crystal, system, theory, remark, last normal stress before it first gives way [GPa]
fcc Ir Σ9 (221)/[1-10] symmetric tilt GB with Th substituted for Ir, "one Th atom per 0.45 nm² of GB area, tension normal to the GB at 0 K, lateral lattice parameters fixed, 76-site bicrystal, minimum width 5.4 Å, GB spacing 13 Å", RPBE, not checked against measurements, 14.4